DFT results

Formula  System  Functional  Remark  Result
gas-phase reaction MoCp2 + SiF(OH)(OSiH3)2 → MoH(OSiF(OSiH3)2)Cp2  second reactant: a molecular model of a silanol beside a fluoride; surface modeled: silica  ωB97X-D3(BJ)  -  ΔS of reaction at 1 bar and 298 K -234.2 J/(mol K); ΔZPE_rxn 11.0 kJ mol⁻¹
abstraction Ga(C2H5)3(g) + CF3(g) → Ga(CH3CH)(C2H5)2(g) + CHF3(g)  -  ωB97X-D3(BJ)  -  ΔS of reaction at 1 bar and 298 K 5.7 J/(mol K); ΔZPE_rxn 1.2 kJ mol⁻¹
gas-phase protolysis Ti(N(CH3)2)2Cl2 + HCl → Ti(N(CH3)2)Cl3 + HN(CH3)2  -  ωB97X-D3(BJ)  -  ΔS of reaction at 1 bar and 298 K 21.3 J/(mol K); ΔZPE_rxn 13.4 kJ mol⁻¹
gas-phase abstraction Ru(dmbd)(CO)3 + Br → Ru(CH3C(CH2)C(CH2)CH2)(CO)3 + HBr  dmbd: 2,3-dimethylbutadiene  ωB97X-D3(BJ)  -  ΔS of reaction at 1 bar and 298 K 30.5 J/(mol K); ΔZPE_rxn -20.2 kJ mol⁻¹
TiHCl3 + H2 → TiH2Cl2 + HCl (gas-phase protonolysis)  -  ωB97X-D3(BJ)  -  ΔS of reaction at 1 bar and 298 K 29.5 J/(mol K); ΔZPE_rxn 2.4 kJ mol⁻¹
gas-phase protolysis MoH2(EtCp)2 + HCl → MoH(EtCp)2Cl + H2  -  ωB97X-D3(BJ)  -  ΔS of reaction at 1 bar and 298 K -29.5 J/(mol K); ΔZPE_rxn -5.8 kJ mol⁻¹
the gas-phase oxidative addition MoBr4 + H2O → MoH(OH)Br4  -  ωB97X-D3(BJ)  a species has a lower, rearranged form; the path may end in a higher isomer of the product  ΔS of reaction at 1 bar and 298 K -153.7 J/(mol K); ΔZPE_rxn 5.2 kJ mol⁻¹
ligand exchange Pt(acac)2 + SiCl4 → Pt(acac)Cl + SiCl3OC(CH3)(CHC(CH3)(O)) in the gas phase  acac: acetylacetonate  ωB97X-D3(BJ)  -  ΔS of reaction at 1 bar and 298 K 65.9 J/(mol K); ΔZPE_rxn -6.6 kJ mol⁻¹
the gas-phase oxidative addition Mo(CO)5 + HBr → MoHBr(CO)5  -  ωB97X-D3(BJ)  the path may end in a higher isomer of the product  ΔS of reaction at 1 bar and 298 K -135.6 J/(mol K); ΔZPE_rxn 5.7 kJ mol⁻¹
homogeneous gas reaction in which SiHF3 and SiH4 swap ligands to yield SiH2F2 and SiH3F  -  ωB97X-D3(BJ)  -  ΔS of reaction at 1 bar and 298 K 18.3 J/(mol K); ΔZPE_rxn 3.1 kJ mol⁻¹
the gas-phase reaction Mo(N(CH3)2)4 + C6H5OH → Mo(OC6H5)(N(CH3)2)3 + HN(CH3)2  second reactant: a molecular model of a phenolic hydroxyl; surface modeled: an oxidised carbon mask, or a resist  ωB97X-D3(BJ)  -  ΔS of reaction at 1 bar and 298 K 6.8 J/(mol K); ΔZPE_rxn 2.8 kJ mol⁻¹
gas-phase protolysis Ni(CH2CHCH2)2 + CH3C(O)OH → Ni(CH2CHCH2)(CH3C(O)O) + CH3CHCH2  -  ωB97X-D3(BJ)  -  ΔS of reaction at 1 bar and 298 K 15.9 J/(mol K); ΔZPE_rxn -1.8 kJ mol⁻¹
homogeneous gas reaction in which CoCl2 and SiH(CH3)3 swap ligands to yield CoHCl and SiCl(CH3)3  -  ωB97X-D3(BJ)  -  ΔS of reaction at 1 bar and 298 K 4.1 J/(mol K); ΔZPE_rxn -5.6 kJ mol⁻¹
gas-phase protolysis Co(tmeda)Cl2 + (CH3)3CNH2 → Co((CH3)3CNH)(tmeda)Cl + HCl  tmeda: tetramethylethylenediamine  ωB97X-D3(BJ)  -  ΔS of reaction at 1 bar and 298 K -31.3 J/(mol K); ΔZPE_rxn -15.2 kJ mol⁻¹
gas-phase reaction of Sc(N(CH3)2)3 with SiH4 to form Sc(N(CH3)2)2(SiH3) and HN(CH3)2  -  ωB97X-D3(BJ)  -  ΔS of reaction at 1 bar and 298 K 43.9 J/(mol K); ΔZPE_rxn 9.6 kJ mol⁻¹
homogeneous gas reaction in which Al(C2H5)3 and SiCl(CH3)3 swap ligands to yield Al(C2H5)2Cl and Si(CH2CH3)(CH3)3  -  ωB97X-D3(BJ)  -  ΔS of reaction at 1 bar and 298 K 5.6 J/(mol K); ΔZPE_rxn 3.9 kJ mol⁻¹
gas-phase ligand exchange Cu(Me-amd) + AlCl3 → CuCl + Al(Me-amd)Cl2  Me-amd: N,N'-dimethylacetamidinate  ωB97X-D3(BJ)  -  ΔS of reaction at 1 bar and 298 K -18.6 J/(mol K)
MoH(O)2I + H2 → MoH2(O)2 + HI (gas-phase protonolysis)  -  ωB97X-D3(BJ)  -  ΔS of reaction at 1 bar and 298 K 16.8 J/(mol K); ΔZPE_rxn 3.7 kJ mol⁻¹
abstraction AlH(CH3)2(g) + F(g) → AlH(CH2)(CH3)(g) + HF(g)  -  ωB97X-D3(BJ)  -  ΔS of reaction at 1 bar and 298 K 12.0 J/(mol K); ΔZPE_rxn -7.6 kJ mol⁻¹
the gas-phase protolysis SiH(N(CH3)2)3 + PH3 → CH3N(CH3)Si(N(CH3)2)(PH2)N(CH3)CH3 + H2  -  ωB97X-D3(BJ)  -  ΔS of reaction at 1 bar and 298 K -30.0 J/(mol K); ΔZPE_rxn -10.3 kJ mol⁻¹
gas-phase protolytic ligand exchange between YCl3 and (CH3)3CNH2 forming Y((CH3)3CNH)Cl2 and HCl  -  ωB97X-D3(BJ)  -  ΔS of reaction at 1 bar and 298 K -13.1 J/(mol K); ΔZPE_rxn -14.3 kJ mol⁻¹
MoI4 + N2H4 → Mo(NH2NH)I3 + HI (gas-phase protonolysis)  -  ωB97X-D3(BJ)  -  ΔS of reaction at 1 bar and 298 K 3.4 J/(mol K); ΔZPE_rxn -13.3 kJ mol⁻¹
the gas-phase ligand exchange MoO2Cl2 + SiF4 → MoO2ClF + SiClF3  -  ωB97X-D3(BJ)  -  ΔS of reaction at 1 bar and 298 K 18.3 J/(mol K); ΔZPE_rxn -1.1 kJ mol⁻¹
gas-phase reaction CoCp(CO) + Si(OOH)(OSiH3)3 → CoH(OOSi(OSiH3)3)Cp(CO)  second reactant: a molecular model of a hydroperoxide; surface modeled: silica  ωB97X-D3(BJ)  -  ΔS of reaction at 1 bar and 298 K -235.4 J/(mol K); ΔZPE_rxn 2.6 kJ mol⁻¹
Ti(OH)2Cl2 + H2O → Ti(OH)3Cl + HCl (gas-phase protonolysis)  -  ωB97X-D3(BJ)  -  ΔS of reaction at 1 bar and 298 K 0.8 J/(mol K); ΔZPE_rxn -8.1 kJ mol⁻¹
homogeneous gas reaction in which ReF6 and SiH2Cl2 swap ligands to yield ReClF5 and SiH2ClF  -  ωB97X-D3(BJ)  -  ΔS of reaction at 1 bar and 298 K 13.7 J/(mol K); ΔZPE_rxn 2.1 kJ mol⁻¹
the gas-phase protolysis Pt(MeCp)(CH3)3 + CH3C(O)OH → Pt(CH3C(O)O)(CH3)3 + MeCpH  MeCpH: 1-methylcyclopentadiene  ωB97X-D3(BJ)  -  ΔS of reaction at 1 bar and 298 K 12.2 J/(mol K); ΔZPE_rxn -2.9 kJ mol⁻¹
NbF5 + CH3SH → Nb(CH3S)F4 + HF (gas-phase protonolysis)  -  ωB97X-D3(BJ)  -  ΔS of reaction at 1 bar and 298 K -12.0 J/(mol K); ΔZPE_rxn 0.5 kJ mol⁻¹
SiH(CH3)(OH)2 + H2O → SiH(OH)3 + CH4 (gas-phase protonolysis)  -  ωB97X-D3(BJ)  -  ΔS of reaction at 1 bar and 298 K -9.8 J/(mol K); ΔZPE_rxn 2.3 kJ mol⁻¹
the gas-phase ligand exchange WO2Cl2 + BBr3 → WO2BrCl + BBr2Cl  -  ωB97X-D3(BJ)  -  ΔS of reaction at 1 bar and 298 K 14.2 J/(mol K); ΔZPE_rxn 0.4 kJ mol⁻¹
homogeneous gas reaction in which MoO2Cl2 and Ga(CH3)3 swap ligands to yield MoO2(CH3)Cl and Ga(CH3)2Cl  -  ωB97X-D3(BJ)  -  ΔS of reaction at 1 bar and 298 K 8.5 J/(mol K); ΔZPE_rxn 1.2 kJ mol⁻¹
the gas-phase oxidative addition CoH(PF3)3 + SiH4 → CoH2(SiH3)(PF3)3  -  ωB97X-D3(BJ)  -  ΔS of reaction at 1 bar and 298 K -155.0 J/(mol K); ΔZPE_rxn 10.1 kJ mol⁻¹